Computed values

[PBE0@PBE] LiCl (Fm3̄m), in the unit cell of LiBr: computed bandgap energy = 7.54 eV [lab value: unstrained LiCl (rock-salt, Fm-3m): band gap 9.5 eV (approximate)]
[DFT-PBE] GeNbCSn (Pmm2): average volume per atom = 20.0 A^3/atom
[PET-OMat-S (machine-learned potential)] Mg₂AsI (P3m1): E_form = -0.77 eV/atom
[RPBE] HfGeSi₂O₈ (Immm), in the unit cell of HfSnSi₂O₈: electron effective mass m* = 0.26 mₑ
[DFT-PBEsol] ScInN₂ (R3̄m): a = 3.246 Å, unit-cell parameter c = 15.54 Å, density ρ = 6.597 g/cc, average nearest-neighbor distance = 2.260 Å, shortest In nearest-neighbour distance = 2.317 Å, first-shell In bond distance (max.) = 2.317 Å
[DFT-PBE] ZrSi₅C₃Ge₃ (P3m1): density ρ = 4.021 g/cc, average nearest-neighbor distance = 2.082 Å, a = 3.547 Å, unit-cell parameter c = 18.40 Å, mean Zr-site bond distance (CN = 3) = 2.164 Å
[HSE06+D4] BiInS₃, two-dimensional (2D) nanosheet, in the unit cell of BiInSe₃: computed bandgap energy = 1.82 eV
[DFT-r2SCAN] ZrNb₂C₃ (P3̄m1): DOS within ~0.2 eV of EF = 0.283 states/eV per atom